Formula	Symmetry	System	Method	Remark	Result
V_O with 2 N substituting for 2 adjacent O, near the amorphous SiO<sub>2</sub>/amorphous InGaZnO<sub>4</sub> interface	-	3.3 Å into the a-InGaZnO<sub>4</sub> from interface 1	r²SCAN	one site in one model; a metastable level in HSE06; the glass itself may hold the carrier; includes a wider rearrangement of the stack; the same calculation in HSE06 missed its lab check	ε(+2/+1) − E<sub>VBM</sub>, a-InGaZnO<sub>4</sub> 1.07 eV
MgAl<sub>2</sub>O<sub>4</sub> with an amorphous structure	-	reaction Mg-O + HF → Mg-F + H-O of one molecule with one Mg-O bond, at one 1.96 Å bond picked for a low transition state, with the attacked Mg bonded to 5 O, and the leaving O to 2 Al and 1 Mg at angles of 109° and 133° to the bond, with the molecule beside it, before it reacts	r2SCAN+rVV10	a learned potential made the glass; other bonds change too	net charge on the attacked Mg by Bader partitioning 1.69 e; net Bader charge on the departing O -1.65 e; Bader effective charge of the F atom originating from the molecule -0.82 e; q<sub>Bader</sub>(transferred H) 0.71 e
2H-aluminum nitride	-	defect pair of Si incorporated on the Al sublattice and Ti incorporated on the Al sublattice, charge -1, spin 3/2, about C1 symmetry, nucleus: Al with 4 N at 1.89 to 1.96 Å, 2.87 Å from the atom with the most spin	r2SCAN on HSE06 geometries	-	e²qQ/h of ²⁷Al -4.44 MHz; Voronoi spin population of the atom 0.165 electrons
SiFCH3 adsorbed on Co/Si-terminated CoSi2(110)	-	-	rev-vdW-DF2	this method missed its lab check	E<sub>form</sub> using CH<sub>4</sub>, SiH<sub>4</sub>, HF and H<sub>2</sub> gases as references -1.69 eV
non-crystalline Ga-Zn oxide of metal composition Ga:Zn = 1:2	-	O atom (bonded to 1 Ga and 2 Zn; to 1 Ga and 3 Zn without the defect; 2.76 Å from the defect) at an O vacancy with one H 2.8 Å away (charge -1; as H on metal; the missing O was bonded to 3 Ga; the metals nearest to the vacant site are Ga at 1.5 Å, Ga at 1.6 Å, Ga at 2.5 Å, Zn at 3.3 Å and Zn at 3.7 Å)	r²SCAN	not checked against measurements; a learned potential made the glass; metals trap two of the electrons, and in HSE06 such forms are almost never as stable as charge +1; without the cell's charged background, about 0.2 eV higher per unit of positive charge; with the core hole its sign may differ	O 1s BE shift (initial state only) vs. mean O BE of the defect-free film -0.77 eV; O 1s binding energy shift without final-state effects, relative to the same atom in the absence of the defect -0.78 eV
hydroxyl-covered hexagonal La<sub>2</sub>O<sub>3</sub>(0001) bearing 10.0 OH groups per square nanometer	-	F atom (in F5W; bonded to W, and to 2 La of the surface) of the adsorbed product of the step O-H* + WF6 → O-WF5* + HF, adsorption density 0.83 nm⁻²	HSE06 ΔSCF on r2SCAN+rVV10 geometries	not checked against measurements; one of several forms of this termination; the surface is metastable, as it has a lower form; the product may have lower forms; a little less sure, as it converged slowly	F 1s binding energy shift relative to F bonded to W in gas-phase WF<sub>6</sub> -5.60 eV
cleavage of SiH<sub>2</sub>Cl<sub>2</sub>* into SiH<sub>2</sub>Cl* and Cl* on NiSi(111) with Ni/Si termination and 6.9 preadsorbed Cl per nm²	-	slab area 1.16 × 10⁻¹⁴ cm² per cell	harmonic transition-state theory on RPBE//rev-vdW-DF2	the layer rearranges into a higher form than its reference, and a lower one may exist	log10 k<sub>b</sub> (s⁻¹ per site, unit coverages) at 300 °C 1.2
rearranged form of amorphous SiO2 with OH, then modified (added HCl: 1.4 per nm²)	-	recoil ejection of H2O from the surface, kick along the outward normal to the group H2O as a whole, which has no covalent bonds to the surface and whose O lies 2.30 Å below the highest atom, 1.45 nm² cell at 0 K, one trajectory after a recoil of 1.096 eV	r2SCAN molecular dynamics	may be off, as the trajectory didn't conserve energy well; a learned potential made the glass	perpendicular kinetic energy E<sub>⊥</sub> of H<sub>2</sub>O at 128.91 fs 0.37 eV; perpendicular kinetic energy E<sub>⊥</sub> of H<sub>2</sub>O at 155.91 fs 0.32 eV
the gas-phase dissociative ionization e⁻ + BCl2(NMe2) → BCl2 + NMe2⁺ (rearranged) + 2 e⁻	-	-	ωB97M-V//ωB97X-D3(BJ)	not checked against measurements	E<sub>th</sub> (thermochemical, 0 K) 11.18 eV
product complex (PC) for the ligand exchange SnH(CH<sub>3</sub>)<sub>3</sub>(g) + AlH<sub>3</sub>(g) → SnH<sub>2</sub>(CH<sub>3</sub>)<sub>2</sub>(g) + AlH<sub>2</sub>(CH<sub>3</sub>)(g)	-	multiplicity = 1	ωB97X-D3(BJ)	-	ΔS with respect to the free reactants at 298 K and 1 bar -117.3 J/(mol K); length of the additional Sn-Al bond between the two reactants 3.08 angstrom; Mayer bond order of the additional Sn–Al bond between the two reactants 0.20; Hirshfeld charge of the first reactant fragment 0.07 e
the reaction CO* → C* + O* on Al-terminated Ni2Al3(10-11)	-	-	harmonic transition-state theory on RPBE//rev-vdW-DF2	-	log10(k<sub>f</sub>/s⁻¹) at 200 °C 7.0; log10(k<sub>f</sub>/s⁻¹) at 300 °C 8.1; log10(k<sub>f</sub>/s⁻¹) at 400 °C 8.8; log10 k<sub>b</sub> (s⁻¹ per site, unit coverages) at 300 °C -12.4; log10 γ at 300 °C, γ = reaction probability per gas-surface collision -2.4
non-crystalline Ga-Zn oxide of metal composition Ga:Zn = 1:1	-	Ga atom (bonded to 4 O; 3.99 Å from the defect) at an O vacancy holding one H (charge +1; as H on metal; the missing O was bonded to 3 Ga; nearest metals Ga at 1.9 Å, Ga at 2.4 Å, Ga at 2.8 Å, Zn at 2.9 Å and Zn at 3.4 Å)	HSE06 on r2SCAN geometries	such values missed their lab check; a learned potential made the glass	C_Q(⁷¹Ga) 15.8 MHz
amorphous oxide with a metal composition of In:Ga:Zn = 3:1:1	-	O atom (bonded to 1 In and 2 Ga; 3.44 Å from the defect) at interstitial H (charge +1; as a hydroxyl; nearest metals In at 2.6 Å, Ga at 2.7 Å, In at 2.7 Å, In at 2.8 Å and In at 2.8 Å)	r²SCAN	such values missed their lab check; a learned potential made the glass	¹⁷O NMR quadrupolar coupling parameter C_Q 5.28 MHz; asymmetry parameter η of the electric field gradient tensor 0.78
beta-gallium oxide	C2/m, no. 12	Ba incorporated on the Ga sublattice, tetrahedral Ga position, defect charge -1, defect conc. 1E20/cm³, carrier–phonon scattering omitted, directional avg.	HSE06 (partly with r2SCAN force constants) + T-matrix and Boltzmann transport	the same calculation in r2SCAN missed its lab check on dopants that give free carriers	κ<sub>L</sub> (300 K, defect mass perturbation only) 15.1 W/(m K)
adsorbate-free Cu(100) surface	-	ordered monolayer of the phosphonic acid C12H24F3O3P (R-PO(OH)2 → RPO3H* + ½ H2, R = 12,12,12-trifluorododecyl), molecular coverage 3.94 nm⁻², 1 per periodic cell	rev-vdW-DF2	not checked against measurements	grafting energy per molecule from the vapour onto the ungrafted surface (favourable when negative) -2.62 eV; grafting energy per unit area from the vapour onto the ungrafted surface (negative = favourable) -10.3 eV/nm²; work function of the surface without the monolayer 4.82 eV
wurtzite gallium nitride	P6<sub>3</sub>mc, no. 186	defect pair of P incorporated on the N sublattice and an interstitial Li atom, energetically preferred configuration in each charge state	r²SCAN	not checked against measurements	relaxation volume of the defect with charge +1, electron chemical potential at the VBM 19.3 Å^3; relaxation volume in charge state +1 with the Fermi level at the conduction band minimum 25.0 Å^3; strain derivative of the defect formation energy, dE_f/dε, for biaxial tension in the (001) plane, q = +1, E<sub>F</sub> at the VBM -382 meV/%; strain derivative of the defect formation energy for uniaxial stress along [100] (tensile strain positive), charge state +1, E<sub>F</sub> at the VBM, minimum over defect orientations -131 meV/%; maximum strain derivative of the defect formation energy over orientations, uniaxial tension along [100], charge state +1, Fermi level at the VBM -125 meV/%
the reaction MoH2(EtCp)2* → MoH(EtCp)2* + H* on Mo(110) precovered with 1.7 (EtCp) per nm²	-	1.75 nm² cell	RPBE//rev-vdW-DF2	an adsorbate's ring lies on the surface, and has nearly left its metal	barrier height from the adsorbed reactant to the transition state 0.12 eV
N vacancy close to the GaN(0001)/Al<sub>2</sub>SiO<sub>5</sub> interface	-	0.8 Å into the GaN from interface 2, the N face, (000-1), of GaN against Al2SiO5, total charge +1, reaction: among the atoms of the N vacancy + H2, a step that breaks Ga-H and Si-H and forms Ga-H and Si-H	HISS	one path at one site in one model; not checked against measurements	reaction energy 0.00 eV
pristine (-111) facet of m-HfO<sub>2</sub>	-	adsorbed atomic O, adsorption density 0.76 nm⁻²	r2SCAN on r2SCAN+rVV10 geometries	-	change in the vacuum energy level from the adsorbate-free to the adsorbate-covered surface 0.07 eV
m-zirconia	-	defect pair of Hf incorporated on the Zr sublattice and Si incorporated on the Zr sublattice, charge -1, spin 1/2, about C1 symmetry, nucleus: Si with 3 O at 1.66 to 1.69 Å, part of the defect and with the most spin	r2SCAN on HSE06 geometries	-	Voronoi spin population of the atom 0.612 electrons
anatase (titanium dioxide)	-	Mn incorporated on the Ti sublattice, M<sub>tot</sub> = 3 μ_B at q = 0, M<sub>tot</sub> = 4 μ_B at q = -1	HSE06	the host also self-traps holes; such energies were too low in their lab check	vertical photoluminescence energy for hole capture at charge -1 1.18 eV; Franck-Condon photoionization energy for hole release from charge 0 3.41 eV
SiO<sub>2</sub>/Si<sub>0.75</sub>Ge<sub>0.25</sub>(110) system with the in-plane lattice parameter fixed to that of Si	-	O atom (bonded to 1 P at 1.61 Å and 1 Si at 1.63 Å with an angle of 152°; bonded to the added P; 1.8 Å into the amorphous SiO2 from the interface) at a Si dangling bond (backed by two O and one Si) with P in place of the Si (charge 0; 1.5 Å into the amorphous SiO2 from the interface) in a stack	PBEsol ΔSCF on HSE06 geometries	atoms' shifts narrowly missed their lab check; one small model of the interface	core-level shift (CLS) of O 1s from its mean binding energy inside the pristine (defect-free) amorphous SiO<sub>2</sub> -0.57 eV; oxygen 1s chemical shift excluding final-state screening, referred to the average photoemission line inside the amorphous SiO<sub>2</sub> film without the defect 0.42 eV; final-state term in ΔE<sub>B</sub>(O 1s), taking the interior mean of the defect-free amorphous SiO<sub>2</sub> as zero -0.99 eV
amorphous oxide with a metal composition of In:Ga:Zn = 1:1:2	-	metal atom (of those within 4 Å) whose 1s level changes most at an O vacancy (charge +2)	r²SCAN	such values missed their lab check; a learned potential made the glass; some sites include a lasting rearrangement of the glass	absolute ⁶⁷Zn C_Q (mean of 22 sites where that metal is Zn) 48.3 MHz; smallest absolute ⁶⁷Zn NQCC (C_Q) of 22 sites with Zn in that position 15.4 MHz; upper end of the range of ⁶⁷Zn C_Q magnitudes across 22 sites occupied by zinc 61.5 MHz; 1σ spread in the magnitude of C_Q(⁶⁷Zn) across 22 Zn sites 10.7 MHz; ⁶⁷Zn NQCC magnitude abs(C_Q), averaged over the 18 sites where it is bonded to 3 O 52.3 MHz; ⁶⁷Zn NQCC magnitude abs(C_Q), averaged over the 3 sites where it is bonded to 4 O 34.9 MHz
HZO (HfZrO<sub>4</sub>)	Pc, no. 7	defect pair of La incorporated on the Zr sublattice and Ta incorporated on the Hf sublattice, polar orthorhombic phase, Hf and Zr in alternate (001) planes, charge +1, spin 1/2, about C1 symmetry, nucleus: Zr with 7 O at 2.02 to 2.27 Å, 2.12 Å from the atom with the most spin	PBEsol on HSE06 geometries	a lower, rearranged state exists	⁹¹Zr quadrupole coupling constant C<sub>Q</sub> 40.8 MHz; Voronoi spin population of the atom -0.009 electrons